At the ωB97X-D3(BJ) level, the saddle point for the gas-phase TiBr$_{4}$ + N$_{2}$H$_{4}$ → Ti(NH$_{2}$NH)Br$_{3}$ + HBr protonolysis reaction (singlet path, step 2 of 2) shows a Ti-Br bond length (bond that breaks during the reaction) of 4.23 Å, a Mayer bond order for the titanium–bromine bond that undergoes cleavage in the reaction of 0.04, a H-N bond length (bond that breaks during the reaction) of 1.28 Å, a Mayer bond order for the hydrogen–nitrogen bond that undergoes cleavage in the reaction of 0.41, a Ti–N separation for the bond created by the reaction of 1.97 Å and a Mayer bond order of the Ti–N bond formed in the reaction of 1.36.

According to HSE06 on r²SCAN geometries, a Ga atom (bonded to 4 O; 3.75 Å from the defect) at an O vacancy holding one H (charge -1; as H on metal; the missing O was bonded to 2 In and 2 Zn; nearest metals In at 2.1 Å, Zn at 2.2 Å, Zn at 2.3 Å, In at 2.4 Å and In at 2.8 Å) in a-In–Ga–Zn–O with cation ratio In:Ga:Zn = 4:2:3 (remark: such values missed their lab check; a learned potential made the glass; it may ionize in a larger cell; metals trap two of the electrons, and in HSE06 such forms are almost never as stable as charge +1) has a C_Q(⁷¹Ga) of -19.7 MHz.

At the DFT (LDA) level, the perovskite polymorph of NdGaO$_{3}$ (stress-free, space group Pnma, pseudocubic axes a ≤ b ≤ c, single domain at 0 K and fixed strain) shows a static relative permittivity along the a axis of 18.9, a static ε$_{r}$ along b of 20.0 and a static ε$_{r}$ along c of 20.0.

According to r²SCAN+rVV10//rev-vdW-DF2, WF$_{4}$ on Si-terminated tetragonal WSi$_{2}$(112) (remark: the same calculation in rev-vdW-DF2 missed its lab check on binding energies; some starts fell apart, so it may be short-lived) has a ΔG of adsorption at 200 °C and a pressure of 10 Pa, harmonic adsorbate model of -1.45 eV, a ΔG of adsorption at 300 °C and a pressure of 10 Pa, harmonic adsorbate model of -1.18 eV and a ΔG of adsorption at 400 °C and a pressure of 10 Pa, harmonic adsorbate model of -0.92 eV.

At the ωB97M-V/SMD//B3LYP-D4 level, the second transition state in the aqueous cleavage of the Ge-Si bond of Ge(SiH3)(OH)2-SiH3 (a cluster model of SiGe) by HF2⁻ with NH4⁺ (3 further explicit waters, etchant at 1 mol/L, its parts already together, associative path; at this point: Ge-Si breaks) shows a Ge(central)–Si(leaving) Wiberg index of 0.09, an IAO charge on the central Ge atom of 1.34 e and a leaving-silicon IAO charge of -0.27 e.

According to scalar-relativistic r²SCAN, an isolated Ar⁰–Hg⁰ atom pair (lowest electronic state found) has a highest occupied one-electron energy level at an internuclear separation of 2.2 Å of -5.55 eV, a highest occupied one-electron energy level at an internuclear separation of 2.4 Å of -5.99 eV, a highest occupied one-electron energy level at an internuclear separation of 2.6 Å of -6.32 eV, a highest occupied one-electron energy level at an internuclear separation of 2.8 Å of -6.56 eV, a highest occupied one-electron energy level at an internuclear separation of 3 Å of -6.72 eV and a highest occupied one-electron energy level at an internuclear separation of 3.25 Å of -6.85 eV.

At the DLPNO-CCSD(T)/CBS//B3LYP-D4 plus ωB97M-V/SMD solvation level, aqueous acid attack by H$_{3}$O⁺ on cluster-modeled low-k organosilicate (Si(OSiH$_{3}$)(OH)$_{2}$-CH$_{3}$) with hydrolytic Si-C bond rupture (3 further explicit waters, etchant at 1 mol/L, an alternative to the lowest path found, direct path with no adduct) (remark: this method missed its lab check; probably too high, as the hydronium must stay beside the bond) shows an activation free energy at 25 °C (largest rise from the reactants or any earlier minimum) of 198.7 kJ/mol.

At the optB88-vdW//rev-vdW-DF2 level, the reaction 7/4 TiI4(g) + 1/2 Si2Cl6(g) + 7/2 H2(g) → TiSi(s) + 3/4 TiCl4(g) + 7 HI(g) (remark: this method missed its lab check, putting depositions too far uphill) shows an electronic energy change of the reaction, ΔE of 5.37 eV, a free energy change of the reaction at 200 °C, 1 bar of each gas of 3.75 eV, a free energy change of the reaction at 300 °C, 1 bar of each gas of 3.46 eV and a free energy change of the reaction at 400 °C, 1 bar of each gas of 3.18 eV.